Calculated properties

With r2SCAN+rVV10, we obtain for C6H3OP [#62] an energy above the convex hull of 800 meV/atom, a crystal binding energy relative to isolated atoms of 5.00 eV per atom and a calculated density of 1.37 g/cm^3.